DFT results

AuO₂ (space group I4₁/amd) | MACE-MPA-0 (machine-learned potential) (remark: doubtful: it includes the strain energy of another functional's geometry) | energy per atom referenced to the Cmcm structure: 10.18 meV/atom
InI (space group Fm3̄m) | SCAN | energy per atom referenced to the Cmcm structure: 38.24 meV/atom
HCrO2 (space group Pnma) | MACE-MPA-0 (machine-learned potential) | energy per atom referenced to the Cmcm structure: -50.99 meV/atom
α-MoO₃ (space group Pnma) | PBEsol (remark: doubtful: it includes the strain energy of another functional's geometry) | energy per atom referenced to the Cmcm structure: -21.87 meV/atom
cubic SrZrO3 (space group Pm-3m) | MACE-MPA-0 (machine-learned potential) | energy per atom referenced to the Cmcm structure: 47.05 meV/atom
rock-salt PbSe (space group Fm-3m), started as rocksalt | r²SCAN+rVV10+SOC | energy per atom referenced to the Cmcm structure: -25.17 meV/atom
SrPbO₃ (space group Pm3̄m) | r2SCAN (remark: doubtful: it includes the strain energy of another functional's geometry) | energy per atom referenced to the Cmcm structure: 103.1 meV/atom
SnTe (space group Pnma) | MACE-MPA-0 (machine-learned potential) (remark: doubtful: it includes the strain energy of another functional's geometry) | energy per atom referenced to the Cmcm structure: -6.69 meV/atom